{"formula": "bare Ru(0001)", "case": "tricarbonyl(trimethylenemethane)ruthenium adsorbed on a full inhibitor layer of bis(dimethylamino)dimethylsilane (bound by SiMe2(NMe2)2 → SiC6H17N2* + ½ H2; 1.9 per nm²), less one molecule per cell,, 1.57 nm² cell", "xc": "transition-state theory on r2SCAN+rVV10", "remark": "not checked against measurements; with estimated vibrations", "Arrhenius activation energy of molecular desorption (250 °C) [eV]": 3.40, "log10 of the prefactor of molecular desorption in s⁻¹ (250 °C)": 18.2, "log10 of the rate constant of molecular desorption in s⁻¹ (150 °C)": -22.3, "log10 of the rate constant of molecular desorption in s⁻¹ (250 °C)": -14.6, "log10 of the rate constant of molecular desorption in s⁻¹ (350 °C)": -9.3}
{"formula": "OH-terminated amorphous SiO₂ (4.1 OH nm⁻²)", "case": "(2,4-dimethylpentadienyl)(ethylcyclopentadienyl)ruthenium adsorbed on a full inhibitor layer of acetic acid (bound by AcOH + OH* → C2H3O2* + H2O; 3.4 per nm²), A = 1.45 nm² per cell", "xc": "transition-state theory on optB88-vdW//r2SCAN+rVV10", "remark": "not checked against measurements; crowded by its periodic images; one patch of a glass that a learned potential made; the slab has a lower form; with estimated vibrations", "Arrhenius activation energy of molecular desorption (250 °C) [eV]": 0.94, "log10 of the rate constant of molecular desorption in s⁻¹ (150 °C)": 7.7, "log10 of the rate constant of molecular desorption in s⁻¹ (250 °C)": 9.9, "log10 of the rate constant of molecular desorption in s⁻¹ (350 °C)": 11.3}